{"compound": "TiN(100) surface with one Ti atom 2.2 Å below it replaced by Ni", "method": "BEEF-vdW on rescaled rev-vdW-DF2 geometries", "remark": "the same calculation in rev-vdW-DF2 missed its lab check on pure metals", "energy change on replacing one Ti with Ni (solid Ti and ferromagnetic solid Ni reservoirs) [eV]": 3.86, "impurity segregation energy, E(this site) − E(same site type 4.2 Å deep) [eV]": -0.42}
{"compound": "amorphous InGaZnO4 (a-InGaZnO4)", "system": "O atom (bonded to 2 Ga and 1 Zn; 2.32 Å from the defect) at an O vacancy with one H 3.5 Å away (charge -1; as H on metal; the missing O was bonded to 3 In and 1 Ga; the metals nearest to the vacant site are In at 1.6 Å, In at 1.8 Å, In at 2.2 Å, Zn at 3.5 Å and Ga at 3.6 Å)", "method": "LAK on r²SCAN geometries", "remark": "such values missed their lab check; a learned potential made the glass; metals trap two of the electrons, and in HSE06 such forms are almost never as stable as charge +1", "C_Q (e²qQ/h) of ¹⁷O [MHz]": 5.29}
{"compound": "Sb on Ta's site in amorphous Ta75Si25", "system": "mean over sites", "method": "RPBE on r²SCAN geometries", "remark": "not checked against measurements; a learned potential made the glass; some hops end in hardly any well; only 2 sites gave a value; sites were chosen for an easy hop of the host's atom", "activation barrier for a jump into an adjacent vacant Ta site [eV]": 0.51, "vacancy-hop activation energy relative to Ta self-diffusion (migration barrier difference minus binding energy) [eV]": -0.25}
{"compound": "rutile SnO2", "space_group": "P42/mnm", "system": "Zn on Sn's site next to a vacancy of O, charge +1, spin 1/2, about Cs symmetry, nucleus: Sn with 5 O at 1.95 to 2.04 Å, 3.93 Å from the atom with the most spin", "method": "DD-PBE0 on HSE06 geometries", "remark": "the isotropic part lacks core polarization", "isotropic ¹¹⁹Sn hyperfine coupling constant A_iso [MHz]": 10.6, "axial component b of the tin-119 hyperfine tensor (A∥ = A_iso + 2b) [MHz]": -0.29}
{"compound": "amorphous In-Ga-Zn-O (In:Ga:Zn = 4:1:1)", "system": "O atom (of a hydroxyl; neighbours In at 2.20 Å (which has 6 O), In at 2.21 Å (6 O), In at 2.38 Å (5 O); H at 0.967 Å; 0.97 Å from the defect) at interstitial H (charge +1; as a hydroxyl; nearest metals In at 2.6 Å, In at 2.7 Å, In at 2.7 Å, In at 3.0 Å and In at 3.1 Å)", "method": "r²SCAN", "remark": "not checked against measurements; a learned potential made the glass; without the cell's charged background, about 0.2 eV higher per unit of positive charge; with the core hole its sign may differ", "initial-state contribution to the O 1s binding energy shift from the average over O atoms in the defect-free film [eV]": 1.50, "defect-induced initial-state shift in the O 1s binding energy of the same atom [eV]": 2.02}
{"compound": "bare Si(111)-2×2 with adatoms", "system": "gain peak (mostly the Si-H stretch of SiH bonded to two Cl and Si) in the infrared difference spectrum (after less before, reacting groups only, field normal to the surface, 20 cm-1 line width) of the step SiH2Cl2(g) → SiHCl2* + H* (at an adatom and the nearest rest atom (bare Si and bare Si)), 1.5 nm² cell", "method": "r²SCAN+rVV10", "remark": "the product may have lower forms", "ν̃_harm [cm⁻¹]": 2225}
{"compound": "the reaction ScCl3* + Si* → ScCl2* + SiCl* on Sc/Si-terminated ScSi(010) (axes c < a < b)", "method": "harmonic transition-state theory on RPBE//rev-vdW-DF2", "remark": "a bond is so stretched that an adsorbate may be little more than its pieces; close to its periodic image, so may depend on the cell's size", "log10 of the site-normalized backward rate constant in s⁻¹ at unit coverages, 300 °C": 4.6}
{"compound": "GaN(10-10), with one NH2 on each top Ga and one H on each top N", "system": "band of the scissor of NH2 bonded to Ga (2 modes per cell) at the reacting site after the step N-H* + HfCl4 → N-HfCl3* + HCl, 1.0 nm² cell", "method": "r²SCAN+rVV10", "remark": "the product may have lower forms", "ω_harm (intensity-weighted mean) [cm⁻¹]": 1594, "harmonic frequency with H replaced by D [cm⁻¹]": 1169}
{"compound": "tetragonal ordered Ga0.5Al0.5Sb", "space_group": "P-4m2, tetragonal", "system": "Fe_Ga center, an ordered alloy, with the pure elements as reservoirs", "method": "rev-vdW-DF2 with HSE06 band edges", "remark": "not checked against measurements", "formation energy (EF = Eg/2) [eV]": 1.83, "energetically most favorable charge state, Fermi level halfway between VBM and CBM [e]": -1}
{"compound": "gaseous MgCl(NEtMe)", "system": "name: chloro(ethylmethylamido)magnesium", "method": "B2GP-PLYP-D3(BJ)//ωB97X-D3(BJ)", "remark": "not checked against measurements", "vertical ionisation energy (VIE) [eV]": 7.73, "adiabatic ionisation energy [eV]": 7.47, "adiabatic electron affinity EA_ad [eV]": 0.65, "vertical detachment energy (VDE) of the anion [eV]": 1.48}
{"compound": "GaAs (gallium(III) arsenide)", "system": "Hf_Ga center, in its lowest form at each charge", "method": "r²SCAN", "V_rel (q = 0) [Å³]": 12.4, "min. slope of formation energy vs. (001) biaxial tensile strain across orientational variants of the defect, charge 0 [meV/%]": -74, "maximum dE_f/dε over defect orientations for biaxial tensile strain in the (001) plane, charge state 0 [meV/%]": -46, "strain sensitivity of the defect formation energy under [110] uniaxial tensile stress, signed minimum over orientations (q = 0) [meV/%]": -36, "strain derivative of the defect formation energy for uniaxial stress along [110] (tensile strain positive), charge state 0, maximum over defect orientations [meV/%]": -23}
{"compound": "Al3Ta(110) slab with one Ir atom substituted at the Ta site 1.3 Å below its Al-terminated surface", "method": "r²SCAN+rVV10 on rescaled rev-vdW-DF2 geometries", "remark": "the same calculation in rev-vdW-DF2 missed its lab check on pure metals", "Ir-for-Ta substitution energy vs. solid iridium and tantalum [eV]": 0.02, "impurity segregation energy, E(this site) − E(same site type 4.0 Å deep) [eV]": 0.06}